Simulation summary

## orthorhombic In$_2$Ga$_4$P$_3$Sb$_3$ (Pmm2), neutral Sb on the In site, 24-atom cell
DFT (PBE) results
density of states within about 0.4 eV of the Fermi level: 0.156 states/eV per atom

## cubic Li$_2$AuGa(110) (F$\bar{4}$3m), 6.5 Å film
WC results
work function: 3.69 eV

## hexagonal Ti$_3$Se$_4$(0001) (P6$_3$/m), 7.1 Å film
DFT-LDA results
density of states within about 0.2 eV of the Fermi level: 0.906 states/eV per atom

## tetragonal Co$_2$Cu (I4/mmm)
MEAM (force field) results
lowest optical phonon at the zone centre (negative if imaginary): 160.1 cm⁻¹

## PtNi5 (Cmmm), (100) surface, 3.6 Å film
DFT (PBE) results
net moment: 0.69 μB/atom

## triclinic ordered ZrBr$_{1.5}$Cl$_{2.5}$ (P1)
PET-MAD-S 1.6+D3(BJ) (machine-learned potential) results
volume: 29.4 Å³/atom

## CsPbBrCl$_2$ perovskite (P4/mmm)
PET-OMat-S+D3(BJ) (machine-learned potential) results
bulk modulus: 23 GPa

## monoclinic Si$_4$C$_3$Ge (Pm), B atom occupying a C lattice site (site 3 of 3), 8.33% B
DFT (PBEsol) results
density of states within about 0.4 eV of the Fermi level: 0.094 states/eV per atom